Calculated properties

C$_{14}$H$_{18}$O$_{7}$ (P2$_{1}$)
functional: r2SCAN+rVV10
valence-band separation E$_{v1}$ − E$_{v2}$: 0.00 eV

double perovskite Cs$_{2}$NaYCl$_{6}$
functional: r2SCAN+rVV10
valence-band separation E$_{v1}$ − E$_{v2}$: 0.00 eV